Calculated properties

Crystal  Case  Theory  Remark  Result
isolated neutral Cl–Cl diatomic system  lowest electronic state found, the interaction energy over the bare nuclei's repulsion  scalar-relativistic r2SCAN  not checked against measurements  screening function (1 Å apart) 0.0185; screening function (1.1 Å apart) 0.0124; screening function (1.2 Å apart) 0.00796; screening function (1.3 Å apart) 0.00485; screening function (1.4 Å apart) 0.00268; screening function (1.5 Å apart) 0.00119
an isolated pair of neutral W and Ir atoms  lowest electronic state found, the interaction energy over the bare nuclei's repulsion  scalar-relativistic r2SCAN  not checked against measurements  screening function (0.45 Å apart) 0.0412; screening function (0.5 Å apart) 0.0322; screening function (0.6 Å apart) 0.0195; screening function (0.7 Å apart) 0.0124; screening function (0.8 Å apart) 0.00803; screening function (0.9 Å apart) 0.00526
Tc + Pt system (two neutral atoms in free space)  lowest electronic state found, the interaction energy over the bare nuclei's repulsion  scalar-relativistic r2SCAN  not checked against measurements; r2SCAN's free Tc atom has a configuration that isn't the lowest in CCSD(T); lacks spin-orbit coupling, which matters here  screening function (1.8 Å apart) 2.31e-05; screening function (2 Å apart) -0.000130; screening function (2.2 Å apart) -0.000191
Co + Cu system (two neutral atoms in free space)  lowest electronic state found, the interaction energy over the bare nuclei's repulsion  scalar-relativistic r2SCAN  not checked against measurements  screening function (0.6 Å apart) 0.0336; screening function (0.7 Å apart) 0.0223; screening function (0.8 Å apart) 0.0154
Cl + As system (two neutral atoms in free space)  lowest electronic state found, the interaction energy over the bare nuclei's repulsion  scalar-relativistic r2SCAN  not checked against measurements  screening function (1.8 Å apart) -0.000365; screening function (2 Å apart) -0.000770
Ne + Ga system (two neutral atoms in free space)  lowest electronic state found, the interaction energy over the bare nuclei's repulsion  scalar-relativistic r2SCAN  not checked against measurements  screening function (0.45 Å apart) 0.0849; screening function (0.5 Å apart) 0.0692; screening function (0.6 Å apart) 0.0476; screening function (0.7 Å apart) 0.0341; screening function (0.8 Å apart) 0.0241; screening function (0.9 Å apart) 0.0163
an isolated pair of neutral Rh and Cd atoms  lowest electronic state found, the interaction energy over the bare nuclei's repulsion  scalar-relativistic r2SCAN  not checked against measurements  screening function (0.8 Å apart) 0.0152; screening function (0.9 Å apart) 0.0104; screening function (1 Å apart) 0.00741; screening function (1.1 Å apart) 0.00530; screening function (1.2 Å apart) 0.00378; screening function (1.3 Å apart) 0.00267
Ru + Pd system (two neutral atoms in free space)  lowest electronic state found, the interaction energy over the bare nuclei's repulsion  scalar-relativistic r2SCAN  not checked against measurements  screening function (0.8 Å apart) 0.0152; screening function (0.9 Å apart) 0.0100; screening function (1 Å apart) 0.00671; screening function (1.1 Å apart) 0.00453; screening function (1.2 Å apart) 0.00306; screening function (1.3 Å apart) 0.00206
Ar + Ru system (two neutral atoms in free space)  lowest electronic state found, the interaction energy over the bare nuclei's repulsion  scalar-relativistic r2SCAN  not checked against measurements  screening function (1.2 Å apart) 0.00503; screening function (1.3 Å apart) 0.00361; screening function (1.4 Å apart) 0.00261; screening function (1.5 Å apart) 0.00188; screening function (1.6 Å apart) 0.00132; screening function (1.8 Å apart) 0.000650
an isolated pair of neutral Ni and Sr atoms  lowest electronic state found, the interaction energy over the bare nuclei's repulsion  scalar-relativistic r2SCAN  not checked against measurements  screening function (0.25 Å apart) 0.176; screening function (0.3 Å apart) 0.138; screening function (0.35 Å apart) 0.107; screening function (0.4 Å apart) 0.0850; screening function (0.45 Å apart) 0.0687; screening function (0.5 Å apart) 0.0556
Cu + Zr system (two neutral atoms in free space)  lowest electronic state found, the interaction energy over the bare nuclei's repulsion  scalar-relativistic r2SCAN  not checked against measurements; r2SCAN's free Zr atom has a configuration that isn't the lowest in CCSD(T)  screening function (0.9 Å apart) 0.0100; screening function (1 Å apart) 0.00682; screening function (1.1 Å apart) 0.00467; screening function (1.2 Å apart) 0.00317; screening function (1.3 Å apart) 0.00212; screening function (1.4 Å apart) 0.00139
an isolated pair of neutral He and Pb atoms  lowest electronic state found, the interaction energy over the bare nuclei's repulsion  scalar-relativistic r2SCAN  not checked against measurements  screening function (0.1 Å apart) 0.421; screening function (0.125 Å apart) 0.358; screening function (0.15 Å apart) 0.305; screening function (0.2 Å apart) 0.227; screening function (0.25 Å apart) 0.176; screening function (0.3 Å apart) 0.140